Simulation summary

| crystal | space group | method | remark | energy of mixing from ScTaO4 and ScNbO4 in the Cmc21 structure [meV/atom] |
|---|---|---|---|---|
| Sc2TaNbO8 | Cm, #8 | PBE | doubtful: the cell and its end members may not have kept one structure | 1.410 |